## otherwise H-terminated Si(001)-2×1 with −3.0% in-plane strain, reaction Cl* + H* → HCl(g) (recombinative desorption) at neighbouring atoms of two dimers in one row (Si-Cl and Si-H), 2.22 nm² supercell
RPBE//r2SCAN+rVV10 results
remark: not checked against measurements; a state with two lone dangling bonds may have a lower, spin-polarized form
ΔE$_{rxn}$ (separated products): 2.78 eV
ΔE$_{r}$ to the adsorbed product state, prior to desorption: 2.80 eV
energy needed to release the adsorbed product into the gas phase: -0.02 eV

## amorphous Al2O3 with 7.2 OH per nm², reaction O-[C3H9Si]* + Hf(NMe2)4 → O-Hf(NMe2)3* + [C3H9Si]NMe2 (Hf(NMe2)4 = tetrakis(dimethylamido)hafnium) at a full inhibitor layer of (dimethylamino)trimethylsilane (bound by SiMe3(NMe2) + H* → SiC3H9* + C2H7N; 2.7 per nm²), 1.11 nm² cell
rev-vdW-DF2//r2SCAN+rVV10 results
remark: not checked against measurements; one patch of a glass that a learned potential made; the slab has a lower form
energy of the adsorbed products relative to the separated reactants: 0.42 eV
ΔE$_{r}$ for non-interacting reactants going to non-interacting products: -0.13 eV

## reaction Al(Me-amd)(CH3)* → Al(Me-amd)* + CH3* on Ru(0001), Me-amd: N,N'-dimethylacetamidinate
r2SCAN+rVV10//rev-vdW-DF2 results
remark: this method puts whole depositions too far uphill
ΔE$_{rxn}$ (species adsorbed separately): 0.02 eV

## Ir(111) whose terrace holds 1.0 Br atoms per nm², etch step *IrBr2 + *Br → IrBr3(g) (the Ir is an adatom, and takes Br from the terrace), 1.02 nm² supercell
rev-vdW-DF2//r2SCAN+rVV10 results
remark: not checked against measurements; the open-shell product is less sure
reaction energy including product desorption: 4.82 eV
E$_{des}$ (from the most stable adsorbed form found): 4.84 eV

## elementary step BH$_{3}$* → BH$_{2}$* + H* on (CH$_{3}$)$_{3}$CN-covered Mo(110) with 2.9 preadsorbed (CH$_{3}$)$_{3}$CN per nm², supercell area of 1.75 nm²
RPBE//rev-vdW-DF2 results
remark: not checked against measurements
ΔE$_{rxn}$ (species adsorbed separately): -0.29 eV

## bare Pt(111) surface, reaction [C6H6N]H* + HfCl4 → [C6H6N]HfCl3* + HCl at a full inhibitor layer of aniline (bound by aniline → aniline*; 1.8 per nm²), surface cell area 1.67 nm²
r2SCAN+rVV10 results
remark: not checked against measurements
ΔE$_{r}$ for non-interacting reactants going to non-interacting products: 0.85 eV

## bare Rh(111), reaction OMe* → O* + CH3* (ligand's decomposition on a metal; following MeOH → OMe* + H), 0.99 nm² cell
r2SCAN+rVV10 results
remark: not checked against measurements; r2SCAN+rVV10's magnetism here may be an artefact
reaction energy ΔE: -0.01 eV
reaction energy for forming the product at the most favourable site found: -0.23 eV

## TiN(100) (clean surface), reaction Ru(EtCp)2 → C14H17Ru* + H* (by C-H scission, on the surface's metal atoms; Ru(EtCp)2 = bis(ethylcyclopentadienyl)ruthenium) at a full inhibitor layer of 1,3-dimethylimidazol-2-ylidene (bound by IMe → C5H7N2* + ½ H2; 3.4 per nm²), surface cell area 1.78 nm²
r2SCAN+rVV10 results
remark: not checked against measurements; other bonds change too
energy of the adsorbed products relative to the separated reactants: 0.29 eV

## bare Ti(0001) surface, etch step HF(g) → F (on 3 Ti) + H (on 3 Ti) (HF breaking its H-F bond), 1.19 nm² supercell
rev-vdW-DF2//r2SCAN+rVV10 results
remark: not checked against measurements; its electronic state is in doubt; r2SCAN+rVV10's magnetism here may be an artefact
E(product) − E(separated reactants): -3.70 eV

## amorphous HfO$_{2}$ with 6.7 OH per 100 Å² of surface, reaction O-H* + HfCp(NMe2)3 → O-Hf(C5H5)(NMe2)2* + HNMe2 (HfCp(NMe2)3 = (cyclopentadienyl)tris(dimethylamido)hafnium) at a full inhibitor layer of aniline (bound by aniline + OH* → C6H6N* + H2O; 4.2 per nm²), surface cell area 1.19 nm²
rev-vdW-DF2//r2SCAN+rVV10 results
remark: not checked against measurements; a surface atom is drawn up, over an unknown barrier; one patch of a glass that a learned potential made
ΔE$_{r}$ for non-interacting reactants going to non-interacting products: 0.95 eV

## Mo(NH$_{3}$)F$_{6}$(ad) → Mo(NH$_{2}$)(HF)F$_{5}$(ad) step on the Mo/N termination of β-Mo$_{2}$N(001)
r2SCAN+rVV10//rev-vdW-DF2 results
remark: this method puts whole depositions too far uphill; may include the slab's own magnetism
ΔE$_{rxn}$ (species adsorbed separately): 0.94 eV

## H-terminated Si(110) except at the reaction site, reaction Br* + H* → HBr(g) (recombinative desorption) at two bonded surface atoms (Ge-Br and Ge-H), 1.25 nm² supercell
HSE06-D3(BJ)//r2SCAN+rVV10 with a CCSD(T) cluster correction results
remark: not checked against measurements
ΔE$_{rxn}$ (separated products): 2.42 eV
ΔE$_{r}$ to the adsorbed product state, prior to desorption: 2.08 eV
energy needed to release the adsorbed product into the gas phase: 0.34 eV